First-principles data

Task: estimate the r2SCAN+U result for Sr2GaWO6 [P2_1/c, monoclinic].
Answer: effective hole mass along a direction tilted 4° from the normal to the a–b plane 4.3 m₀, effective mass of holes in the b direction 6.6 m₀ and valence-band hole effective mass at an angle of 4° to a 8.8 m₀

Task: estimate the r²SCAN result for BaZn2(PO4)2 [P21/c].
Answer: effective mass of holes in the b direction 38 m₀ and hole effective mass at 2° from [10−1] 42 m₀

Q: What does r²SCAN give for SbO2F [Cc]?
A: The effective mass of holes at 12° to the c-axis is 4.0 m₀, the hole effective mass m_h* at 12° from the (100) normal is 8.1 m₀ and the effective mass of holes in the b direction is 10 m₀.

Q: What does r2SCAN+rVV10 give for C3H6P2O3 [Pmn2_1, orthorhombic]?
A: The m_h* along c is 3.0 m₀, the effective mass of holes in the b direction is 25 m₀ and the hole eff. mass (a direction) is 33 m₀.

Q: What does r²SCAN give for La2Al4O9 [Pbam, orthorhombic]?
A: The hole eff. mass (a direction) is 3.3 m₀, the effective mass of holes in the b direction is 9.6 m₀ and the m_h* along c is 10 m₀.

Task: estimate the r²SCAN result for ScHfTaO6 [P4_2nm, tetragonal].
Answer: hole eff. mass (ab plane) 1.9 m₀ and m_h* along c 2.3 m₀

Task: estimate the r2SCAN+U result for Y4MgV3O12 [P-1, triclinic].
Answer: hole effective mass at 13° from [110] 8.0 m₀ and hole effective mass at 16° from [1−10] 14 m₀

Task: estimate the r2SCAN+rVV10 result for Sn3O2F2 [Pnma, orthorhombic].
Answer: hole eff. mass (a direction) 0.99 m₀, m_h* along c 2.0 m₀ and effective mass of holes in the b direction 15 m₀

Task: estimate the r2SCAN+rVV10 result for NaSrTaS4 [P21/m].
Answer: effective mass of holes in the b direction 0.67 m₀, hole effective mass m_h* at 9° from the (100) normal 3.6 m₀ and effective mass of holes at 9° to the c-axis 6.6 m₀

Task: estimate the r²SCAN result for K2SrBe2F8 [R-3m, rhombohedral].
Answer: hole eff. mass (ab plane) 17 m₀ and m_h* along c 14 m₀

Q: What does r2SCAN+rVV10 give for CsCuRhBr6 [C2, monoclinic]?
A: The valence-band hole effective mass at an angle of 15° to a is 8.6 m₀, the effective mass of holes in the b direction is 13 m₀ and the effective hole mass along a direction tilted 15° from the normal to the a–b plane is 39 m₀.

Q: What does r²SCAN give for Ba2ScO3Cl [P4/nmm, tetragonal]?
A: The hole eff. mass (ab plane) is 1.6 m₀.

Q: What does r2SCAN+rVV10 give for Rb2PbBr4 [Pbam]?
A: The effective mass of holes in the b direction is 0.74 m₀, the hole eff. mass (a direction) is 2.0 m₀ and the m_h* along c is 2.5 m₀.

Q: What does r2SCAN+rVV10 give for 3R-zirconium dichloride?
A: The hole eff. mass (ab plane) is 0.47 m₀.

Task: estimate the r²SCAN result for RbLiZnH4 [P2_1/m, monoclinic].
Answer: effective mass of holes in the b direction 1.8 m₀, hole effective mass at 13° from [10−1] 7.6 m₀ and hole effective mass at 13° from [101] 12 m₀

Q: What does r²SCAN give for Pb2BiSbO8 [Cmmm, orthorhombic]?
A: The effective mass of holes in the b direction is 0.26 m₀, the m_h* along c is 0.76 m₀ and the hole eff. mass (a direction) is 9.4 m₀.